Sn2Si3C2Ge3 (space group Cm) by GGA-PBEsol -> DOS within ~0.4 eV of E_F 0.188 states/eV per atom
LiFeSTe (space group No. 156) by LDA -> DOS within ~0.4 eV of E_F 0.664 states/eV per atom
WTiS2Te2 (space group P-6m2), As substituting for Te, 1 in 8 by PBE+D3(BJ) -> DOS within ~0.4 eV of E_F 0.460 states/eV per atom, spin polarization P close to the Fermi level 6.58 %, net spin magnetisation per cell 1.008 μB, maximum site-projected spin moment 0.161 μB
Pt₃Ni₃Al₂ (space group No. 47), biaxially strained by +2.4% in the (001) plane by GGA-PBE -> DOS within ~0.4 eV of E_F 0.765 states/eV per atom, spin polarization P close to the Fermi level -29.87 %, maximum site-projected spin moment 0.405 μB
RuVCN (space group P3m1), W substituting for V (next to 6 N), 1 in 8 by r²SCAN (remark: doubtful: the average over energy may be far from the value at the Fermi level itself, and can even change the other way) -> DOS within ~0.4 eV of E_F 0.567 states/eV per atom
Ga₃AsSb₂ (space group No. 156), biaxially strained by +3% in the (0001) plane ({111} in cubic notation) by r²SCAN (remark: doubtful) -> DOS within ~0.4 eV of E_F 0.036 states/eV per atom
ThOs2Si2 (space group I4/mmm) by r²SCAN -> DOS within ~0.4 eV of E_F 0.451 states/eV per atom
Fe2Co3 (space group I4/mmm), Zn substituting for Fe, 25% Zn by r2SCAN+rVV10 -> DOS within ~0.4 eV of E_F 0.574 states/eV per atom, spin polarization P close to the Fermi level -51.38 %, net spin magnetisation per cell 19.08 μB, maximum site-projected spin moment 2.957 μB
TiMoSeTe₃ (space group No. 156) by rev-vdW-DF2 -> DOS within ~0.4 eV of E_F 0.446 states/eV per atom
PtNiSi₂ (space group No. 31), nickel-site iron (FeNi), 1/8 substitution by LDA -> DOS within ~0.4 eV of E_F 0.270 states/eV per atom
half-Heusler MgCuSb (space group F-43m), Zn substituting for Cu, 1 in 8 by GGA-PBEsol -> DOS within ~0.4 eV of E_F 0.167 states/eV per atom
Pt₃S₂Se₄ (space group No. 156), neutral missing sulfur atom (VS) (site 1 of 2), periodic cell with 36 atoms by optB88-vdW -> DOS within ~0.4 eV of E_F 0.257 states/eV per atom